F4̄3m CdS(100) deposited on I4̄2d MgGeP₂(001); r2SCAN+rVV10 with HSE06 band edges (remark: not checked against measurements); valence offset (film less substrate) -0.50 eV; conduction offset (film less substrate) -0.48 eV
I4/mmm Pt2Si(100) on F-43m NbRuSb(100); r2SCAN+rVV10 with HSE06 band edges (remark: this method failed a lab check: a barrier's change between two metals on one substrate); electron barrier 0.21 eV; hole barrier 0.78 eV
InGaAs (In fraction 0.75)/In₀.₆₈₇₅Al₀.₃₁₂₅As₀.₆₂₅Sb₀.₃₇₅ heterojunction, strained to GaSb (001); HSE06 + spin-orbit coupling; electron barrier from the first layer into the second 0.548 eV; hole barrier from the first layer into the second -0.125 eV; theoretical first layer's gap 0.194 eV; theoretical second layer's gap 0.617 eV
crystalline W₃YN₄ gate on a-HfO₂, interfacial oxygen 4.5 nm⁻²; r2SCAN with HSE06 band edges (remark: a learned potential made the glass; doubtful); hole barrier 3.544 eV
P2₁/m Ta₂Se₃(101̄)/P6₃mc CdS(101̄0) contact; r2SCAN+rVV10 with HSE06 band edges (remark: this method failed a lab check: a barrier's change between two metals on one substrate); electron barrier 0.56 eV; hole barrier 1.63 eV
R3m MoS₂(0001) deposited on Pnma CaSc₂O₄(100); r2SCAN+rVV10 with HSE06 band edges; valence offset (film less substrate) 0.21 eV; conduction offset (film less substrate) -3.58 eV
Ca₂N/3C-SiC(110) stack; r²SCAN; interface energy 1.70 J/m²
Re(0001) on top of Pb-terminated PbTiO₃(100); r2SCAN+rVV10 (remark: this method failed a lab check: a work of adhesion's change between two substrates); work of separation 1.03 J/m²; work of adhesion (at most twice the metal's surface energy) 1.03 J/m²; contact angle 133 degrees